aqueous-phase Si–N bond breaking by H$_3$PO$_4$ in silicon nitride modeled by the Si(OH)$_3$-NHSi(NH$_2$)$_3$ cluster, plus 3 explicit H2O, etchant conc. 1 M, proceeding associatively on a path other than the lowest found by PBE0-D3(BJ)/SMD//B3LYP-D4 (remark: this method missed its lab check; ωB97M-V's Si-N barriers are far below those from measured etch rates) -> Gibbs energy barrier at 25 °C (largest rise from the reactants or any minimum reached first) 57.7 kJ/mol
gas-phase addition MoO$_2$(C5H7O2)2 + N$_2$H$_4$ → MoO(NH$_2$NH)(C5H7O2)2(OH), acac: acetylacetonate by r2SCAN-D4//ωB97X-D3(BJ) (remark: not checked against measurements; part of the path wasn't followed, so the barrier may be higher) -> activation enthalpy at 298 K (from separated reactants, singlet path) 77.3 kJ/mol
Cl-terminated Si$_{0.5}$Ge$_{0.5}$(100)-(2×1) surface with one Cl per dimer atom, etch step (*Ge)(*Si)GeCl2 + Cl(g) → (*Si)GeCl3 + *Ge• (Cl• breaking the Ge-Ge back bond; once the site has reacted with 1 Cl2), at a site where one Ge atom starts bonded to Cl at 2.18, Cl at 2.27, Si at 2.44, Ge at 2.53 Å, 1.22 nm² cell by rev-vdW-DF2//r2SCAN+rVV10 (remark: not checked against measurements; includes the strain of a crowded layer; one random arrangement of the alloy; without the halogen atom's spin-orbit coupling) -> adsorption energy before reaction (negative if bound) -0.54 eV, reaction energy (from the separated reactants to the product) -1.94 eV
amorphous 2:1:3 indium-gallium-zinc oxide, O atom (bonded to 2 In and 2 Zn; 2.59 Å from the defect) at interstitial H (charge -1; as a hydroxyl; nearest metals Zn at 2.5 Å, In at 2.5 Å, Zn at 2.5 Å, Zn at 2.6 Å and In at 2.7 Å) by r²SCAN (remark: such values missed their lab check; a learned potential made the glass; it may ionize in a larger cell; metals trap two of the electrons, and in HSE06 such forms are almost never as stable as charge +1) -> quadrupole coupling C_Q of ¹⁷O -1.53 MHz, field-gradient asymmetry η 0.67
amorphous ternary oxide containing indium and zinc in a mole ratio of 5 to 1, In atom (bonded to 5 O; to 6 O without the defect; 2.54 Å from the defect) at an O vacancy (charge +2; the missing O was bonded to 2 In and 1 Zn; nearest metals Zn at 2.3 Å, In at 2.5 Å, In at 2.9 Å, Zn at 3.2 Å and In at 3.2 Å) by r²SCAN (remark: not checked against measurements; a learned potential made the glass; without the cell's charged background, about 0.2 eV higher per unit of positive charge; with the core hole its sign may differ) -> initial-state In 1s binding-energy shift (relative to its element's mean in the defect-free film) 0.51 eV, initial-state In 1s binding-energy shift (relative to the same atom without the defect) 0.53 eV
Ni atom inserted into amorphous GeO$_2$, in charge state +2, E$_F$ = (E$_{VBM}$ + E$_{CBM}$)/2, averaged over the most favourable site per cell by DD-PBE0 on r2SCAN geometries (remark: not checked against measurements; a learned potential made the glass) -> solution energy (against a free Ni atom) -4.85 eV
perovskite CaTiO3 with 4 Ba for Ca and 4 Zr for Ti in 8 formula units, one quasi-random cell, stress-free, space group P1 by r2SCAN+rVV10 (remark: not checked against measurements) -> mean bond length of Zr 2.083 Å, shortest bond of Zr 2.004 Å, effective coordination number of Zr 5.8, largest displacement of Zr from its ideal site 0.16 Å, largest displacement of O from its ideal site 0.60 Å
hydroxylated α-cristobalite SiO$_2$(101) with 4.9 single silanols per nm², reaction O-Mn(C5H5)* + H2O → O-Mn(OH)* + CpH (co-reactant's ligand exchange; following O-H* + MnCp2 → O-Mn(C5H5)* + CpH; the grafted Mn is bonded to one O and one OH of the surface), 1.63 nm² supercell by r2SCAN+rVV10 (remark: not checked against measurements; the reference surface isn't in its lowest form; the reference surface relaxed to a lower form) -> adsorption energy before reaction (negative if bound) -0.78 eV, reaction energy (from the separated reactants to the separated products) 0.14 eV, reaction energy (from the separated reactants to the adsorbed products, before desorption) -0.66 eV, desorption energy of the gaseous product 0.80 eV
amorphous Ga2O3, O atom (bonded to 3 Ga; 2.70 Å from the defect) at an O vacancy holding one H (charge +1; as H on metal; the missing O was bonded to 3 Ga; nearest metals Ga at 1.8 Å, Ga at 2.2 Å, Ga at 2.3 Å, Ga at 3.1 Å and Ga at 3.6 Å) by r²SCAN (remark: not checked against measurements; a learned potential made the glass; without the cell's charged background, about 0.2 eV higher per unit of positive charge; with the core hole its sign may differ) -> initial-state O 1s binding-energy shift (relative to its element's mean in the defect-free film) -0.27 eV, initial-state O 1s binding-energy shift (relative to the same atom without the defect) -0.13 eV
clean (0001) surface of β-Si$_3$N$_4$, F atom (in F4Mo; bonded to Mo, and to Si of the surface) of reacted MoF6 (split into F3Mo (on N) and 3 × F (on Si)), surface concentration Γ = 0.67 nm⁻² by PBEsol ΔSCF on r2SCAN+rVV10 geometries (remark: not checked against measurements; the surface is metastable, as it has a lower form; other products may be lower) -> core-level F 1s binding-energy shift (relative to F bonded to Mo in gaseous MoF6) -0.55 eV
bare Ta(110), Ta atom (in Cl3Ta; bonded to 3 Cl, and to 4 Ta of the surface) of reacted TaCl5 (split into Cl3Ta (on Ta) and 2 × Cl (on Ta)), coverage 0.81 per nm² by PBEsol ΔSCF on r2SCAN+rVV10 geometries (remark: not checked against measurements; other products may be lower; less sure for a transition metal in a compound) -> core-level Ta 4f7/2 binding-energy shift (relative to Ta bonded to 5 Cl in gaseous TaCl5, after adding the adsorbate-free surface's work function) -5.55 eV
first intermediate in the cleavage of the Si–O bond of the SiO$_2$ cluster model Si(OSiH$_3$)(OH)$_2$-OSiH$_3$ by H$_3$PO$_4$ in aqueous solution, 2 further explicit waters, etchant at 1 mol/L, associative path; at this point: adduct by ωB97M-V/SMD//B3LYP-D4 -> Si-O Wiberg bond order (bond to the leaving group) 0.60, intrinsic atomic orbital charge on the central Si 1.88 e, intrinsic atomic orbital charge on the leaving O -1.04 e
Sn substituting for Cu at the coincidence interface of Al-terminated θ-CuAl$_2$(001) with two sheets of graphene, one solute atom in 1.08 nm², cells matched 3:20 at the surfaces, in-plane twist 15°, graphene strains 3.5% and -0.4% by RPBE+D4 (remark: the same calculation in r2SCAN missed its lab check; an idealized interface, with no sites tried inside the graphene; its dispersion energy is unsure; its electronic state is unsure) -> Rice-Wang change in the work of separation per solute atom (negative if embrittling) (solute on the CuAl2 fracture surface) -0.27 eV
gaseous Sb(NCO)2, name: bis(isocyanato)antimony by ωB97M-V//ωB97X-D3(BJ) (remark: not checked against measurements) -> adiabatic ionization energy 7.99 eV
corner-site SiH-Si bond of a Si10 cluster model of H-terminated Si(111), oxidized in water by a H$_2$O$_2$ + NH$_3$ mixture, stepwise oxidation by 1 molar preassociated etchant with 3 added explicit waters by PBE0-D3(BJ)/SMD//B3LYP-D4 (remark: this method missed its lab check; the change with temperature is unreliable) -> log10 of the Eyring rate per bond in s⁻¹ (80 °C, 1 mol/L of preassociated etchant) 1.3
wurtzite AlN, Mg–Mg defect pair (Mg$_\text{Al}$–Mg$_\text{Al}$), charge 0, spin 1, about Cs symmetry, nucleus: Al with 4 N at 1.87 to 1.91 Å, 4.43 Å from the atom with the most spin, mean of 2 alike by DD-PBE0 on HSE06 geometries (remark: the isotropic part lacks core polarization) -> isotropic ²⁷Al hyperfine coupling a -12.6 MHz, axial ²⁷Al hyperfine coupling b (A∥ = a + 2b) 0.58 MHz